compound, space group, case, functional, calculated band gap [eV]
rhombohedral CaSnC2O6, No. 148, -, MGGAC, 3.94
Mg4Au3Sn, R-3m, on the lattice of Mg4Au3Ga, GGA-PBEsol, 0.00
orthorhombic GeCl2F3I, No. 64, under 0.5 GPa, HSE06+D3(BJ), 3.20
Ba2Tl2O5, Ima2, -, HSE06, 0.00